{"compound": "Sr₂YAgS₄", "space_group": "P2/m, monoclinic", "method": "HSE06", "computed VBM–CBM gap [eV]": 1.90}
{"compound": "Hg₅ZnSe₂Te₄", "space_group": "P3m1, trigonal", "method": "PBEsol+U", "mean atomic volume [Å^3/atom]": 31.5}
{"compound": "In₄P₂AsSb", "space_group": "P3m1, trigonal", "system": "P = 4 GPa", "method": "PBEsol", "softest optical mode frequency at q = 0 (negative if unstable) [cm⁻¹]": 22.04}
{"compound": "Bi₄As₂Se₃", "space_group": "P3̄m1, trigonal", "method": "rVV10", "mean atomic volume [Å^3/atom]": 29.3}
{"compound": "TiPtGe", "space_group": "P6₃/mmc, hexagonal", "method": "PBEsol+DMFT", "maximum long-time d-shell magnetic moment in the paramagnetic phase [Bohr magnetons]": 0.287, "largest instantaneous d-shell magnetic moment [Bohr magnetons]": 1.649, "mass enhancement factor": 1.257}
{"compound": "Pd₃RhCo₆", "space_group": "Amm2, orthorhombic", "method": "PET-OMat-S (machine-learned potential)", "isotropic shear modulus μ (Hill approximation) [GPa]": 82.37, "Hill Young's modulus E_H [GPa]": 213.6, "highest Gamma-point phonon wavenumber of the calculated cell [cm⁻¹]": 236.4, "Rh₂Co₃–Pd₂Co₃ mixing energy (I4/mmm endmembers as reference) [meV atom⁻¹]": 15.88, "Voigt-Reuss-Hill Poisson ratio ν_VRH": 0.296, "longitudinal sound velocity v_l (polycrystalline) [km s⁻¹]": 5.284}
{"compound": "Nb3VSi2C2", "space_group": "P3m1", "system": "on the lattice of Nb3VGa2C2", "method": "TPSS", "near-Fermi-level density of states (DOS, window half-width ≈ 0.2 eV) [states/eV per atom]": 0.581}
{"compound": "NbRhCu", "space_group": "I4mm, tetragonal", "method": "revTPSS", "computed VBM–CBM gap [eV]": 0.00}
{"compound": "Sc2TiTe4", "space_group": "Cmmm", "system": "on the lattice of Sc2HfTe4", "method": "PBEsol", "net magnetic moment μ [μ_B/atom]": 0.15}
{"compound": "TaMo₂", "space_group": "Cmcm, orthorhombic", "method": "r²SCAN", "λ": 0.269, "electronic MFP λ_e (T = 300 K) [nm]": 16.01}
{"compound": "BaSrCuO₂Se", "space_group": "I4/mmm, tetragonal", "system": "(001) in-plane biaxial strain of +1.5%, no out-of-plane cell relaxation", "method": "PET-MAD-S 1.6 (machine-learned potential)", "softest optical mode frequency at q = 0 (negative if unstable) [cm⁻¹]": 76.90}
{"compound": "CsAg₂Br₃", "space_group": "Immm, orthorhombic", "method": "r2SCAN+D3(BJ)-ATM+SOC", "hole effective mass m_h* harmonically averaged over directions [mₑ]": 0.825}